{"compound": "InGaSe2", "space_group": "P6_3mc", "system": "2D sheet, 3 layers thick", "method": "PBE+D3(BJ)", "remark": "doubtful", "electron affinity [eV]": 4.4}